Simulation summary

Crystal, Symmetry, Functional, Magnetization M [Bohr magnetons per atom]
KNaZnGe, #59, r2SCAN+rVV10, 0.00
RbAuF₆, #148, r2SCAN+rVV10, 0.00